Simulation summary

rhombohedral HfTa4VC4 (No. 166), neutral antisite vanadium on the Hf sublattice, 40-atom simulation cell | r²SCAN+D3(BJ)-ATM+SOC | D(E) averaged from about 0.4 eV below to about 0.4 eV above EF 0.366 states/eV per atom
hexagonal ScAg2Al3 (No. 191) | HSE06 | D(E) averaged from about 0.4 eV below to about 0.4 eV above EF 0.215 states/eV per atom
orthorhombic Ti5Te (No. 65) | HSEsol | D(E) averaged from about 0.4 eV below to about 0.4 eV above EF 0.784 states/eV per atom
rhombohedral WTi2Si2C5 (No. 160), N-for-C substitution (N_C) (site 5 of 5), 20% N-doped | HSE06 | D(E) averaged from about 0.4 eV below to about 0.4 eV above EF 0.197 states/eV per atom
hexagonal URhAl (No. 189) | r2SCAN | D(E) averaged from about 0.4 eV below to about 0.4 eV above EF 1.069 states/eV per atom | spin polarisation near the Fermi level 43.52 % | largest on-site spin moment 2.087 Bohr magnetons; vs experiment: ordered moment 0.94 μB (ZrNiAl type, for U, polarized neutron diffraction)
hexagonal Sc4SnBiN2 (No. 187), P-for-N substitution (P_N), 1 in every 8 substituted | PBEsol | D(E) averaged from about 0.4 eV below to about 0.4 eV above EF 0.432 states/eV per atom
hexagonal TiNbAlN (No. 187) | HSE06 | D(E) averaged from about 0.4 eV below to about 0.4 eV above EF 0.352 states/eV per atom
tetragonal Mg3RhAg2 (No. 123) | PBEsol | D(E) averaged from about 0.4 eV below to about 0.4 eV above EF 0.314 states/eV per atom
monoclinic MnAl5 (No. 11), Sn-for-Al substitution (Sn_Al) (site 4 of 4), 1 in every 30 substituted | r²SCAN+SOC | D(E) averaged from about 0.4 eV below to about 0.4 eV above EF 0.454 states/eV per atom
tetragonal Ru3IrNiAl5 (No. 99) | LDA | D(E) averaged from about 0.4 eV below to about 0.4 eV above EF 0.503 states/eV per atom
monoclinic Mg3La4Co2 (No. 10), neutral Mg vacancy defect (v_Mg) (10-fold site), 36-atom simulation cell | AM05 | D(E) averaged from about 0.4 eV below to about 0.4 eV above EF 0.971 states/eV per atom
trigonal MgLaSn (No. 157), neutral Sn vacancy defect (v_Sn) (next to 3 La and 6 Mg), 27-atom simulation cell | PBEsol | D(E) averaged from about 0.4 eV below to about 0.4 eV above EF 0.776 states/eV per atom